Computed values

formula, space group, theory, density of states within about 0.2 eV of the Fermi energy [states/eV per atom]
Cu4MgSn, C2/m, BEEF-vdW, 0.253
monoclinic Y₃Ag₄Al₂, "C2/m, No. 12", r²SCAN+SOC, 0.600